First-principles data

V-phase AlSc<sub>2</sub>Si<sub>2</sub>, Cd atom occupying an Al lattice site (CdAl), 1 out of 6
functional: HSE06
electronic DOS in a window of about ±0.4 eV centered on the Fermi energy: 0.267 states/eV per atom

CrRh7 in Fm-3m, neutral O interstitial, 32-atom cell
functional: optPBE-vdW
electronic DOS in a window of about ±0.4 eV centered on the Fermi energy: 1.238 states/eV per atom
electron spin polarization in an energy window around E<sub>F</sub>: 13.87 %
cell spin magnetic moment: 6.229 μ_B
largest local magnetic moment (spin contribution): 2.250 μ_B

Ga<sub>2</sub>AgNb in P4/mmm, tetragonal
functional: HSE06
electronic DOS in a window of about ±0.4 eV centered on the Fermi energy: 0.218 states/eV per atom

L10 AlTi, As atom occupying an Al lattice site (AsAl), 1 out of 16
functional: LDA
electronic DOS in a window of about ±0.4 eV centered on the Fermi energy: 0.869 states/eV per atom

Ti<sub>2</sub>Si<sub>3</sub> in P6<sub>3</sub>/mmc, hexagonal, W atom occupying a Ti lattice site (WTi), 1 out of 16
functional: HSE06
electronic DOS in a window of about ±0.4 eV centered on the Fermi energy: 0.405 states/eV per atom

Fe<sub>7</sub>Mn in P4/mmm, tetragonal, Ti atom occupying a Mn lattice site (TiMn), 1 out of 4
functional: r2SCAN
remark: doubtful: the cell isn't fully relaxed
electronic DOS in a window of about ±0.4 eV centered on the Fermi energy: 0.819 states/eV per atom
electron spin polarization in an energy window around E<sub>F</sub>: -53.17 %
cell spin magnetic moment: 80.92 μ_B
largest local magnetic moment (spin contribution): 3.275 μ_B

CoPtAl2 in P21
functional: PBEsol
electronic DOS in a window of about ±0.4 eV centered on the Fermi energy: 0.634 states/eV per atom
electron spin polarization in an energy window around E<sub>F</sub>: -24.06 %
Hill-averaged shear modulus G<sub>H</sub>: 75.58 GPa
Young's modulus E in the Hill approximation: 198.9 GPa
highest Γ-point phonon frequency of the simulation cell: 393.4 cm⁻¹
largest local magnetic moment (spin contribution): 0.564 μ_B

Ga<sub>6</sub>Ni<sub>2</sub>Co in P-3m1, trigonal, neutral Ni vacancy (VNi), 36-atom simulation cell
functional: HSE06
electronic DOS in a window of about ±0.4 eV centered on the Fermi energy: 0.370 states/eV per atom

ZrTe in P-6m2, S substituting for Te, 1 in 18
functional: PBEsol
electronic DOS in a window of about ±0.4 eV centered on the Fermi energy: 0.255 states/eV per atom

Al<sub>2</sub>BiTiO<sub>6</sub> in R3, rhombohedral, neutral interstitial Li (Li<sub>i</sub>), 40-atom simulation cell
functional: BEEF-vdW
electronic DOS in a window of about ±0.4 eV centered on the Fermi energy: 0.276 states/eV per atom
electron spin polarization in an energy window around E<sub>F</sub>: 93.71 %
cell spin magnetic moment: 5.001 μ_B
largest local magnetic moment (spin contribution): 1.057 μ_B

nine-layer rhombohedral RuBaO<sub>3</sub>
functional: optPBE-vdW
electronic DOS in a window of about ±0.4 eV centered on the Fermi energy: 0.611 states/eV per atom

Ag<sub>7</sub>Au<sub>4</sub> in P-6m2, hexagonal, neutral Au vacancy (VAu) (10-fold site), 33-atom simulation cell
functional: HSE06
electronic DOS in a window of about ±0.4 eV centered on the Fermi energy: 0.239 states/eV per atom

Al<sub>5</sub>CoFe<sub>4</sub> in P4/mmm, tetragonal, neutral Al vacancy (VAl) (site 2 of 3), 40-atom simulation cell
functional: PBEsol
remark: doubtful
electronic DOS in a window of about ±0.4 eV centered on the Fermi energy: 1.007 states/eV per atom

Cu<sub>4</sub>Hf<sub>3</sub>Si<sub>4</sub> in C2/m, monoclinic, Ga atom occupying a Si lattice site (GaSi) (3-fold site), 1 out of 12
functional: HSE12s
electronic DOS in a window of about ±0.4 eV centered on the Fermi energy: 0.300 states/eV per atom

Pt<sub>5</sub>Mo in P-62m, hexagonal
functional: r2SCAN+SOC
electronic DOS in a window of about ±0.4 eV centered on the Fermi energy: 0.965 states/eV per atom

NbTi<sub>3</sub>Zr<sub>2</sub>N<sub>6</sub> in Pmm2, orthorhombic, neutral Zr vacancy (VZr) (site 2 of 2), 48-atom simulation cell
functional: HSE03
electronic DOS in a window of about ±0.4 eV centered on the Fermi energy: 0.333 states/eV per atom

MgWPt2 in P4/mmm, Pb substituting for Mg, 1 in 8
functional: r2SCAN+SOC
electronic DOS in a window of about ±0.4 eV centered on the Fermi energy: 0.482 states/eV per atom

NiPdPt<sub>2</sub>Fe<sub>6</sub> in P4mm, tetragonal
functional: PBEsol
electronic DOS in a window of about ±0.4 eV centered on the Fermi energy: 0.933 states/eV per atom
electron spin polarization in an energy window around E<sub>F</sub>: -35.46 %
largest local magnetic moment (spin contribution): 2.907 μ_B

SnZn<sub>2</sub>Co<sub>2</sub>Ge in Amm2, orthorhombic
functional: vdW-DF-cx
electronic DOS in a window of about ±0.4 eV centered on the Fermi energy: 0.623 states/eV per atom

PdBaP in P-6m2, hexagonal
functional: HSEsol
remark: doubtful
electronic DOS in a window of about ±0.4 eV centered on the Fermi energy: 0.548 states/eV per atom

In3AlAs3P in P4/mmm
functional: MS1
electronic DOS in a window of about ±0.4 eV centered on the Fermi energy: 0.431 states/eV per atom

W<sub>3</sub>NbS<sub>4</sub>Te<sub>4</sub> in Pm, monoclinic, Cl atom occupying a S lattice site (ClS) (site 2 of 4), 1 out of 8
functional: MGGAC
electronic DOS in a window of about ±0.4 eV centered on the Fermi energy: 0.280 states/eV per atom

GdPdCd in P-62m, Y substituting for Gd, 11.1% Y
functional: r2SCAN
electronic DOS in a window of about ±0.4 eV centered on the Fermi energy: 0.640 states/eV per atom
electron spin polarization in an energy window around E<sub>F</sub>: 9.96 %
cell spin magnetic moment: 60.25 μ_B
largest local magnetic moment (spin contribution): 7.225 μ_B

L12 Co<sub>3</sub>Cr
functional: BLYP
electronic DOS in a window of about ±0.4 eV centered on the Fermi energy: 1.723 states/eV per atom
largest local magnetic moment (spin contribution): 0.000 μ_B